1. interstitial O near the interface of orthorhombic Hf0.5Zr0.5O2(100) on amorphous SiO2, 1.0 Å into the amorphous SiO2 from interface 2, bonded to 1 O at charge +2, bonded to 1 Hf + 1 Si at charge -2: TASK (remark: one site in one model; a metastable level in HSE06; includes a wider rearrangement of the stack; the defect moves or rebonds away from this site; its depth differs with its charge; the same calculation in HSE06 missed its lab check) defect charge transition energy (+2/+1) above the valence band edge of orthorhombic Hf0.5Zr0.5O2 2.82 eV, defect charge transition energy (0/-1) above the valence band edge of orthorhombic Hf0.5Zr0.5O2 2.68 eV, defect charge transition energy (-1/-2) above the valence band edge of orthorhombic Hf0.5Zr0.5O2 0.72 eV